Crystal  Symmetry  System  Theory  Remark  Result  experiment
MgHg3SeTe3  R3m  +0.8% biaxial strain in the (0001) plane  HISS  -  computed direct band gap 0.509 eV; energy difference ΔE with respect to the unstrained lattice 1.092 meV/atom; average in-plane normal stress (+ tensile, − compressive) 0.659 GPa  -
NaBaAs  F-43m  on the lattice of NaBaSb  PBEsol  -  computed direct band gap 1.052 eV  -
CN6O  Pnma  at 8 GPa  B3LYP  -  computed direct band gap 4.842 eV  -
Na2SnCd2Te4  C2/m  -  HSE06  -  computed direct band gap 1.518 eV  -
Cd5ZnSSe5  R3  +1% biaxial strain in the (0001) plane  HSE06  -  computed direct band gap 1.740 eV; energy difference ΔE with respect to the unstrained lattice 1.570 meV/atom; average in-plane normal stress (+ tensile, − compressive) 0.913 GPa  -
K4ZnSb2  R-3m  -2% biaxial strain in the (10-10) plane  HSE06  -  computed direct band gap 1.550 eV; energy difference ΔE with respect to the unstrained lattice 3.516 meV/atom; average in-plane normal stress (+ tensile, − compressive) -0.653 GPa  -
AgGaTe2  I-42d  -2.25% uniaxial strain along [110]  optB88-vdW  doubtful: the gap is so narrow that the bands may be crossed or inverted  computed direct band gap 0.109 eV  unstrained AgGaTe2 (chalcopyrite, I-42d): band gap = 1.32 eV (298 K, direct)
Hg2Zn3S4Se  R3m  -  HSE06  -  computed direct band gap 0.657 eV  -
CaMgS2  P4/mmm  -  HSE06  -  computed direct band gap 3.258 eV  -
Ruddlesden-Popper Ba2SnO4  -  +4.5% uniaxial strain along [100]  DD-r2SCANH  -  computed direct band gap 5.506 eV  -
Sr4CdHgP2As2  Pm  -  HSE06  -  computed direct band gap 0.682 eV; hole eff. mass (directional harmonic avg.) 0.150 mₑ  -
BaSe2S  Cc  -  HSE06  -  computed direct band gap 2.816 eV  -